NaCl-type lutetium nitride (100)/orthorhombic Sr₃GeO(010) interface by r2SCAN+rVV10 → shortest nearest-neighbour distance across the interface 2.13 Å, dipole-induced potential shift at the interface 0.261 eV
cubic scandium monoselenide (100)/h-YInO₃(10-10) interface by r2SCAN+rVV10 (remark: this method failed a lab check: work of separation) → work of separation 1.99 J/m^2
IrRh₃ (I4/mmm, No. 139) by r2SCAN meta-GGA → total magnetic moment per atom 0.0 Bohr magnetons per atom
body-centered tetragonal indium(101)/L21 Co₂FeGa(100) interface, fit 2 by r2SCAN+rVV10 → work of separation 2.78 J/m^2, shortest nearest-neighbour distance across the interface 2.57 Å, interfacial contact potential -0.190 eV
cubic zinc sulfide (110)/cubic indium arsenide (110) heterostructure by r2SCAN+rVV10 with HSE06 band edges → valence band offset E_v(ZnS) − E_v(InAs) -1.43 eV, conduction band offset E_c(ZnS) − E_c(InAs) 1.69 eV
face-centered cubic silver(110) contact on cubic zinc selenide (110) by r2SCAN+rVV10 with HSE06 band edges (remark: this method failed a lab check: a barrier's change between two metals on one substrate) → electron injection barrier 1.03 eV, hole injection barrier 1.31 eV [experiment: Ag on ZnSe: Schottky barrier for electrons 1.21 eV (300 K, n-type, highest reported value)]
I41/amd HfSiO4(100) on P42/mnm MgF2(110) by r2SCAN+rVV10 with HSE06 band edges → valence band offset E_v(HfSiO₄) − E_v(MgF₂) 1.50 eV, conduction band offset E_c(HfSiO₄) − E_c(MgF₂) -0.838 eV
orthorhombic silicon disulfide (010)/tetragonal strontium peroxide (001) heterostructure by r2SCAN+rVV10 with HSE06 band edges → valence band offset E_v(SiS₂) − E_v(SrO₂) -1.01 eV, conduction band offset E_c(SiS₂) − E_c(SrO₂) -1.84 eV